First-principles data

| formula | space group | case | functional | remark | result |
|---|---|---|---|---|---|
| β-Ga2O3 | C2/m | Be on Ga's site next to Ti on Ga's site, charge +1, spin 1/2, on the Ga site with 4 O at a mean 1.84 Å and the Ga site with 6 O at a mean 2.00 Å, about Cs symmetry, nucleus: Ga with 6 O at 1.94 to 2.10 Å, 4.18 Å from the atom with the most spin, mean of 2 alike | HSE06 | - | ⁶⁹Ga quadrupole coupling constant 9.11 MHz; asymmetry parameter of the electric-field-gradient (EFG) tensor 0.56; Voronoi spin population of the atom 0.000 electrons |
| amorphous oxide with a metal composition of In:Ga:Zn = 2:3:1 | - | 12 Zn atoms, defect-free, melt-quenched sample 8 | r2SCAN | not checked against measurements; a learned potential made the glass | rms deviation of per-atom initial-state Zn 1s shifts from their mean 0.32 eV; min. Zn 1s ΔE_B (initial state, vs. mean) -0.54 eV; most positive initial-state Zn 1s chemical shift from the average binding energy of these zinc atoms 0.60 eV |
| PF2(ads) → PF(ads) + F(ads) on Al-terminated NiAl(100) | - | - | rev-vdW-DF2 | further bonds break past the saddle | F-P separation at the saddle point for the dissociating bond 2.22 Å; imaginary frequency of the transition state (magnitude, rigid slab) 199 cm-1; total net Bader charge of the adsorbed species in the TS geometry -2.32 e; ZPE(TS) − ZPE(reactant state) -0.02 eV |
| hexagonal pentatitanium trisilicide | No. 193 | Ar interstitial (Ar_i), lowest-energy site, Ar coordinated by 6 Ti | r2SCAN | - | lowest of the three local vibrational mode energies of Ar (host atoms fixed) 25 meV; second-lowest of the three local vibrational mode energies of Ar (host atoms fixed) 25 meV; vibrational quantum hν of Ar in a rigid host (stiffest of three modes) 26 meV |
| hydroxylated rutile SnO2(110), with 4.7 terminal OH and 4.7 bridging OH per nm² | - | ordered monolayer of the aminosilane C14H16F17NSi (O-H* + R-SiMe2(NMe2) → O-SiMe2R* + HNMe2, R = 1H,1H,2H,2H-perfluorodecyl), 2.33 molecules/nm², 1 per cell | r2SCAN+rVV10 on rev-vdW-DF2 geometries | not checked against measurements; sensitive to the slab's thickness | energy change per molecule on reaction of the gas with the uncoated surface (negative if energy is released) -1.47 eV |
| aqueous [WO3(C2H4NO2)(C2H5NO2)]⁻ | - | distorted octahedral, singlet, ligand bound by 1 amine N and 2 carboxyl O, protonated at amine N; ligand, in any protonation state: glycinate | B3LYP-D4/C-PCM with no outer waters | - | maximum harmonic vibrational wavenumber 3562 cm-1 |
| the gas-phase protolysis RhH(CO)4 + CH3CH2OH → Rh(CH3CH2O)(CO)4 + H2 | - | - | PW6B95-D3(BJ)//ωB97X-D3(BJ) | the same calculation in ωB97M-V missed its lab check on transition metals' reaction enthalpies | heat of reaction ΔH at 298 K 95.8 kJ mol⁻¹ |
| Al(N(CH3)2)Cl adsorbed on Al-terminated D023-ZrAl3(110) | - | - | rev-vdW-DF2 | - | net adsorbate charge (Bader partitioning of the electron density) -0.63 e; work function change upon adsorption at one adsorbate per 1.47 nm² -0.01 eV; harmonic ν_max of the adsorbate 2979 cm-1 |
| HfO2 | Pca21 | Sr on Hf's site, net spin 1 μB at charge +1 and 0 μB at charge 0 | DD-r2SCAN | the same atoms are lower as another defect; from an extrapolated curve; such barriers missed their lab check, and real ones can be far lower | classical hole trapping barrier from configuration-coordinate potential energy curves, defect charge 0 before capture 0.00 eV; Marcus activation energy for hole capture by the defect in charge state 0 0.01 eV |
| an extra Co atom in amorphous SrTiO3 | - | charge +2, mean over cells | r2SCAN+rVV10 on r2SCAN geometries | not checked against measurements; a learned potential made the glass | migration barrier over 10 Å from the lowest-energy site 2.08 eV |
| amorphous Al2O3 with 7.2 OH per nm² | - | etch step *Al + *OH + HF(g) → *Al-F + H2O(g) (HF turning OH into H2O), 1.11 nm² cell | r2SCAN+rVV10 | one patch of a glass that a learned potential made; other bonds change too; the surface is metastable, as it has a lower form | r(Al-F) at the TS, bond formed 2.24 Å; r(O-H) at the TS, bond formed 1.21 Å; r(F-H) at the TS, bond broken 1.12 Å; r(O-Al) at the TS, bond broken 1.81 Å; lower bound on the imaginary frequency of the transition state 146 cm-1 |
| HfZrO4 | Pc | N on O's site next to Sc on Hf's site, polar orthorhombic phase, Hf and Zr in alternate (001) planes, charge +1, spin 1/2, on the O site with 2 Hf and 1 Zr at a mean 2.11 Å, about C1 symmetry, nucleus: Hf with 7 O at 2.08 to 2.29 Å, 3.1 Å from the atom with the most spin | HSE06 | the isotropic part lacks core polarization | ¹⁷⁷Hf isotropic hyperfine parameter a_iso 25.6 MHz; ¹⁷⁷Hf anisotropic hyperfine parameter b (A∥ = a + 2b) 2.42 MHz |
| oxygen adatom on CN-precovered iridium (111) (6.8 × 10¹⁴ CN per cm²) | - | slab area 1.03 × 10⁻¹⁴ cm² per cell | rev-vdW-DF2 | the layer rearranges into a higher form than its reference, and a lower one may exist; the search may have missed a lower arrangement of the layer | shortest O–Ir bond length between adsorbate and surface 2.03 Å |
| NH2* on N(CH3)2-precovered Mo(321), 3.6 N(CH3)2 nm⁻² | - | slab area 1.11 × 10⁻¹⁴ cm² per cell | r2SCAN+rVV10//rev-vdW-DF2 | the same calculation in rev-vdW-DF2 missed its lab check on clean surfaces | formation energy ΔE_f with respect to gaseous NH3 and H2 -1.39 eV; coverage-induced change in adsorption energy from the clean surface (positive if weaker) 0.47 eV |
| amorphous CaMgSi2O6 | - | reaction Mg-O + NH3 → Mg-NH2 + H-O of one molecule with one Mg-O bond, at one 2.01 Å bond picked for a low transition state, with the attacked Mg bonded to 4 O, and the leaving O to 1 Si, 2 Mg and 1 Ca at angles of 87°, 113° and 126° to the bond | rev-vdW-DF2 on r2SCAN+rVV10 geometries | barely checked against measurements; a learned potential made the glass; other bonds change too; probably about 0.2 eV too low, to judge by coupled cluster on molecules; the search is unsure in glasses with a metal | relative TS energy ΔE_TS (w.r.t. the gas-phase reactant and guest-free glass) 1.14 eV; reaction barrier measured from the molecule's most stable state beside the bond 1.48 eV |
| bare W(110) surface | - | W atom (in F4W; bonded to 4 F, and to W of the surface) of the adsorbed product of the step WF5* → WF4* + F* (earlier: WF6 dissociates at its bond to F), at a coverage of 0.88/nm² | PBEsol ΔSCF on r2SCAN+rVV10 geometries | its lab check passed, but had no case like this; the product may have lower forms; less sure for a transition metal in a compound | W 4f7/2 core-level binding energy (CLBE, Fermi-level reference, aligned to one measured peak) 32.80 eV; W 4f7/2 binding energy shift relative to the substrate peak 1.41 eV |